Hf3YCa2Sb6 (C2/m) / r²SCAN / net magnetization: 0.00 μB/atom